Calculated properties

At the transition-state theory on optB88-vdW//r²SCAN+rVV10 level, the reaction O-H* + MoO2Cl2 → O-MoO2Cl* + HCl at a full inhibitor layer of methanesulfonic acid (bound by MeSO3H + OH* → CH3SO3* + H2O; 3.4 per nm²) on amorphous SiO2 with 4.1 OH per nm² (1.45 nm² cell, gas at 10 Pa) (remark: not checked against measurements; one patch of a glass that a learned potential made; the slab has a lower form; with estimated vibrations) shows a log10 of the net rate per site in s⁻¹ at 250 °C, ignoring competing reactions of -14.0, a log10 of the net rate per site in s⁻¹ at 400 °C, ignoring competing reactions of -10.9 and a log10 of the net rate per site in s⁻¹ at 550 °C, ignoring competing reactions of -8.9.